Formula, Symmetry, Case, Method, Remark, Result
α-Al₂O₃, R3̄c, "vacancy–germanium defect pair (V_{Al}–Ge_{Al}), charge -1, spin 1/2, about C1 symmetry, nucleus: Al with 6 O at 1.91 to 1.93 Å, part of the defect, 3.75 Å from the atom with the most spin", DD-PBE0 on HSE06 geometries, -, quadrupole coupling constant CQ(²⁷Al) 3.73 MHz; spin-up minus spin-down electron count in the atom's Voronoi cell 0.000 electrons
wurtzite AlN, P6₃mc, "hydrogen–vacancy defect pair (Hᵢ–V_{Al}), charge 0, spin 1, about Cs symmetry, nucleus: Al with 4 N at 1.84 to 1.92 Å, 4.55 Å from the atom with the most spin", hybrid DFT (HSE06), -, quadrupole coupling constant CQ(²⁷Al) -5.28 MHz; electric field gradient asymmetry parameter 0.48; spin-up minus spin-down electron count in the atom's Voronoi cell 0.002 electrons; integrated s spin density inside the atomic PAW sphere -0.001 electrons; d-projected spin magnetization within the atom's PAW sphere 0.002 electrons
sinoite (Si₂N₂O), -, "vacancy–aluminum defect pair (V_{O}–Al_{Si}), charge 0, spin 1/2, about C1 symmetry, nucleus: Al with 3 N at 1.79 to 1.80 Å, part of the defect, 3.14 Å from the atom with the most spin", hybrid DFT (HSE06), this charge is never the stable one, quadrupole coupling constant CQ(²⁷Al) 21.2 MHz; electric field gradient asymmetry parameter 0.15; spin-up minus spin-down electron count in the atom's Voronoi cell 0.202 electrons; integrated s spin density inside the atomic PAW sphere 0.008 electrons; integrated p spin density inside the atomic PAW sphere 0.025 electrons; d-projected spin magnetization within the atom's PAW sphere 0.009 electrons
diamond cubic Si, Fd-3m, "interstitial Al, charge +2, spin 1/2, about Td symmetry, nucleus: Al with 10 Si at 2.48 to 2.77 Å, part of the defect and with the most spin", r2SCAN on HSE06 geometries, -, quadrupole coupling constant CQ(²⁷Al) 0.00 MHz; spin-up minus spin-down electron count in the atom's Voronoi cell 0.228 electrons
monoclinic HfO₂, P2₁/c, "hydrogen–aluminum defect pair (Hᵢ–Al_{Hf}), charge +1, spin 1/2, about C1 symmetry, nucleus: Al with 6 O at 1.87 to 2.18 Å, part of the defect, 2.93 Å from the atom with the most spin", PBEsol on HSE06 geometries, "a lower, rearranged state exists", quadrupole coupling constant CQ(²⁷Al) 6.66 MHz; spin-up minus spin-down electron count in the atom's Voronoi cell -0.002 electrons
anatase (TiO₂), -, "aluminum at the titanium position (Al_{Ti}), charge 0, spin 1/2, about Cs symmetry, nucleus: Al with 6 O at 1.85 to 1.94 Å, part of the defect, 1.94 Å from the atom with the most spin", r2SCAN on HSE06 geometries, "a lower, rearranged state exists", quadrupole coupling constant CQ(²⁷Al) 1.08 MHz; spin-up minus spin-down electron count in the atom's Voronoi cell -0.007 electrons